Simulation summary

r2SCAN+rVV10 predicts that C<sub>6</sub>H<sub>5</sub>ClN<sub>6</sub> (Pc) has a m*<sub>h</sub>,b of 1.2 mₑ and a hole effective mass along a of 1.4 mₑ.

r2SCAN+rVV10 predicts that RbLiRuCl6 (P312) has an in-plane (ab) hole effective mass of 7.9 mₑ and an effective mass of holes in the c direction of 5.7 mₑ.

r2SCAN meta-GGA gives TlBiMg<sub>2</sub>O<sub>6</sub> (R3) an in-plane (ab) hole effective mass of 3.7 mₑ and an effective mass of holes in the c direction of 2.8 mₑ.

r2SCAN+rVV10 gives Au<sub>2</sub>SeBr<sub>3</sub> (P-1) a hole effective mass along a direction 5° from [011] of 0.37 mₑ, a hole effective mass along a direction 25° from [11−1] of 1.4 mₑ and a m* of holes at 27° from the a-axis of 2.1 mₑ.

r2SCAN+rVV10 gives C16H12Cl2N4Zn (P-1) a hole effective mass along a direction 7° from [011] of 3.2 mₑ and a hole effective mass along a direction 12° from [11−1] of 19 mₑ.

r2SCAN meta-GGA predicts that NaPdF3 (P21/m) has a m*<sub>h</sub>,b of 1.1 mₑ, a m* of holes at 2° from the a-axis of 2.2 mₑ and a hole eff. mass (2° from ab-plane normal) of 36 mₑ.

r2SCAN+rVV10 gives C28H14Cl2N4 (P-1) a m* of holes at 7° from the a-axis of 0.30 mₑ and an effective mass of holes at 19° to the c-axis of 1.2 mₑ.

r2SCAN+U+rVV10 predicts that RbAg<sub>2</sub>VBr<sub>6</sub> (P1) has an effective mass of holes at 3° to the c-axis of 0.73 mₑ, a hole effective mass along a direction 2° from [1−10] of 1.3 mₑ and a hole effective mass along a direction 11° from [11−1] of 9.5 mₑ.